DFT results

* AlAs2Ga3N2 in Cm: DFT (PBEsol) frequency of the lowest Γ-point optical mode (negative values denote imaginary frequencies) 52.22 1/cm
* SnPbTe2 in P4/mmm: DFT (PBEsol) B0 47 GPa
* Zr2CuAs4 in P-4m2: r2SCAN+SOC E_form -0.81 eV atom⁻¹
* CdHg3ZnSe5 in R3m: r2SCAN meta-GGA (remark: without LO-TO splitting) highest optical phonon frequency at Γ 217 1/cm
* B4MoNbW2 in Amm2: DFT (PBEsol) Debye temperature ΘD from the average sound velocity 635.0 K
* LuPt in Cmcm, in the unit cell of YPt: r2SCAN meta-GGA avg. NN distance rNN 2.885 angstrom, ⟨dNN⟩ (Lu site, 7-fold coordination) 2.977 angstrom
* RbNiBiF6 in P3: r2SCAN meta-GGA largest local magnetic moment (spin contribution) 1.746 Bohr magnetons
* TaAuPtNi in I-4m2: PET-OMat-S (machine-learned potential) C44 84.12 GPa, Poisson's ratio νH in the Hill approximation 0.387, polycrystalline longitudinal elastic wave velocity vl 4.120 km s⁻¹, speed of sound (shear waves, polycrystal) 1.768 km s⁻¹, Debye temperature ΘD from the average sound velocity 239.8 K
* AlInZr2 in P4/mmm, (100) in-plane biaxial strain of -0.5%: SCAN average volume per atom 20.2 Å³/atom
* dihafnium sulfide (Hf2S) in P63/mmc, (0001) in-plane biaxial strain of -0.75%: rev-vdW-DF2 (remark: doubtful) electronic density of states near the Fermi level (within about 0.2 eV) 0.492 states/eV per atom
* Rh2W in Immm: PET-OMat-S (machine-learned potential) average volume per atom 14.7 Å³/atom
* Ba2CuNRu in P4/mmm: DFT (PBEsol) E_form -0.19 eV atom⁻¹